Simulation summary

monoclinic Al2Ga2GeO8 (space group C2/m) / the study of doping limits (r2SCAN, against HSE06's band edges) / n-type doping limit below the conduction-band bottom: 1.16 eV / p-type doping limit above the valence-band top: 1.82 eV